Ba1 Ca1 F7 Fe1 (space group P2<sub>1</sub>/c) | r2SCAN+U | shear modulus: 24 GPa | Young's modulus: 62 GPa
N1 Ni1 Ti3 (space group Cmcm) | r²SCAN | shear modulus: 103 GPa | Young's modulus: 262 GPa
C1 S1 Sc2 (space group R-3m) | r²SCAN | shear modulus: 98 GPa | Young's modulus: 236 GPa
Li1 Pd1 Sn2 (space group Fm-3m) | r2SCAN+rVV10 | shear modulus: 7 GPa | Young's modulus: 20 GPa
Cu5 Ge2 Se7 (space group C2) | r²SCAN | shear modulus: 28 GPa | Young's modulus: 74 GPa
β-dialuminum tritelluride | r2SCAN+rVV10 | shear modulus: 11 GPa | Young's modulus: 27 GPa
Li1 Mg3 O5 V1 (space group Cm) | r2SCAN+U+rVV10 | shear modulus: 128 GPa | Young's modulus: 306 GPa
tetragonal silicon(IV) sulfide | r²SCAN | shear modulus: 22 GPa | Young's modulus: 53 GPa
Cd1 Cu2 O3 (space group Pmmn) | r²SCAN | shear modulus: 32 GPa | Young's modulus: 85 GPa
Be2 Te3 Zn1 (space group Imm2) | r2SCAN+rVV10 | shear modulus: 36 GPa | Young's modulus: 89 GPa
Be1 O2 Zn1 (space group Pna2<sub>1</sub>) | r²SCAN | shear modulus: 88 GPa | Young's modulus: 228 GPa
Al31 Fe1 O48 (space group R3) | r²SCAN | shear modulus: 160 GPa | Young's modulus: 398 GPa
Co47 Ga16 Nb1 (space group Fmm2) | r²SCAN | shear modulus: 88 GPa | Young's modulus: 228 GPa
ordered Zr<sub>0.125</sub>Ti<sub>0.875</sub>N (space group Fm-3m) | PBEsol | shear modulus: 189 GPa | Young's modulus: 468 GPa
I6 Se2 Sn5 (space group C2/m) | r2SCAN+rVV10 | shear modulus: 11 GPa | Young's modulus: 28 GPa
YFe5Al7 (space group Imm2) | r²SCAN | shear modulus: 86 GPa | Young's modulus: 208 GPa
B6 Nb3 Ti2 (space group Cmmm) | r²SCAN | shear modulus: 218 GPa | Young's modulus: 511 GPa
Bi8 Se3 (space group R-3m) | r2SCAN+rVV10 | shear modulus: 20 GPa | Young's modulus: 50 GPa
As2 Mg2 Zn1 (space group P3m1) | r²SCAN | shear modulus: 30 GPa | Young's modulus: 78 GPa
Hf2NbGe2 (space group P4/mbm) | r²SCAN | shear modulus: 101 GPa | Young's modulus: 249 GPa
Al2 Mg2 S2 Se3 (space group P-3m1) | r2SCAN+rVV10 | shear modulus: 24 GPa | Young's modulus: 60 GPa
Cl2 Ho1 I1 (space group C2/m) | r2SCAN+D4 | shear modulus: 6 GPa | Young's modulus: 15 GPa
Ir4 Ni5 (space group I4/mmm) | r²SCAN | shear modulus: 134 GPa | Young's modulus: 347 GPa
Ga2 Si1 Te1 (space group P-4m2) | r2SCAN+rVV10 | shear modulus: 36 GPa | Young's modulus: 90 GPa